First-principles data

| formula | system | theory | Ge-Ge distance at the transition state (a bond that the reaction forms) [Å] | Ge-Si distance at the transition state (a bond that the reaction forms) [Å] | Ge-Ge distance at the transition state (a bond that the reaction breaks) [Å] | lower bound on the transition state's imaginary frequency [cm-1] |
|---|---|---|---|---|---|---|
| otherwise H-covered Si(001)-2×1 with rebonded SB steps | reaction Ge2H6(g) → GeH3* + GeH3* (dissociative adsorption; GeH3 goes to the Ge atom and GeH3 to the Si atom) at two neighbouring rebonded atoms at a step's foot (bare Si and bare Ge), 4.73 nm² cell | r²SCAN+rVV10 | 2.73 | 3.08 | 2.58 | 161 |